DFT results

According to DFT-HSE06, Ni6Cu2Sn4BiSb (P1) has a density of states within about 0.4 eV of the Fermi level of 0.316 states/eV per atom.
According to optPBE-vdW, Ge5Si7C4 (Pm) (-1% uniaxial strain along [001]) has a density of states within about 0.4 eV of the Fermi level of 0.060 states/eV per atom.
At the HSE06+D3(BJ) level, TiSn2NbSe8 (P3m1) shows a density of states within about 0.4 eV of the Fermi level of 0.198 states/eV per atom.
At the MS1 level, P (Pa-3) (at 4.5 gigapascals) (remark: doubtful) shows a density of states within about 0.4 eV of the Fermi level of 0.311 states/eV per atom.
According to SCAN, Pt2Ni3CuAl6 (Amm2) has a density of states within about 0.4 eV of the Fermi level of 0.320 states/eV per atom.
According to DFT-PBEsol, Mn3Pd5 (P4/mmm) (ferromagnetic configuration) has a density of states within about 0.4 eV of the Fermi level of 0.621 states/eV per atom, a spin polarisation near the Fermi level of 1.42 % and a largest spin moment on one atom of 3.819 μB. As measured, Mn3Pd5 (orthorhombic, Cmmm) has an ordered moment of 3.4 μB (powder, for Mn, other of two inequivalent Mn sites, neutron diffraction).
At the DFT-HSE06 level, BaCrF6 (Fm-3m) (up-up-down magnetic order) (remark: doubtful: the run may have ended in a false, metastable or unconverged electronic or spin state) shows a density of states within about 0.4 eV of the Fermi level of 0.349 states/eV per atom, a spin polarisation near the Fermi level of 33.21 % and a largest spin moment on one atom of 1.708 μB.
According to PBEsol+SOC, ZrMnRh2 (P4/mmm) has a density of states within about 0.4 eV of the Fermi level of 0.475 states/eV per atom, a largest spin moment on one atom of 3.745 μB and a largest orbital moment on one atom, in size of 0.022 μB.